{"compound": "CuF6InRb", "space_group": "P-31m, trigonal", "method": "SevenNet-0 (machine-learned potential)", "E_form [eV per atom]": -2.17}
{"compound": "Al6C3N2", "space_group": "R-3m, rhombohedral", "method": "DFT-HSE06", "E_form [eV per atom]": -0.58}
{"compound": "Al3As2B4P5", "space_group": "Imm2, orthorhombic", "method": "mBEEF", "E_form [eV per atom]": -0.32}
{"compound": "BaIn4Sb2", "space_group": "C2/m, monoclinic", "method": "DFT-r2SCAN", "remark": "doubtful: it includes the strain energy of another functional's geometry", "E_form [eV per atom]": -0.37}